Computed values

With PBE, we obtain for potassium aluminium molybdate in P-3m1 (+2.4% equibiaxial strain in (0001)) a lattice strain perpendicular to the (0001) planes of -1.935 %.
With Stillinger-Weber (force field), we obtain for Hg₂ZnS₃ in I-4m2 an elastic stiffness coefficient c44 of 20.33 GPa, a VRH Poisson's ratio of 0.367, a longitudinal acoustic velocity (polycrystalline average) of 3.927 km/s, a shear sound speed (polycrystalline) of 1.797 km/s and an elastic Debye temperature θ_D of 211.4 K.
With r²SCAN, we obtain for CaMg4Sc in F-43m an electronic density of states near the Fermi level (within about 0.2 eV) of 0.721 states/eV per atom.
With rVV10, we obtain for Hf₃Co₃GeSi₂ in P-6 a formation energy from the elements of -0.67 eV/atom.